Computed values

hydroxylated monoclinic ZrO2(-111), with 4.5 bridging OH per nm², surface Zr atom (bonded to 6 O, and to F of the adsorbate; 1.5 Å below the adsorbate-free surface's top heavy atom) beside intact adsorbed ClF3, coverage 0.75 per nm² | HSE06 ΔSCF on r2SCAN+rVV10 geometries (remark: its lab check passed, but had no case like this; at best metastable, as a reacted form is lower; less sure for a transition metal in a compound) | core-level Zr 3d5/2 binding-energy shift (relative to the substrate's own line) -0.05 eV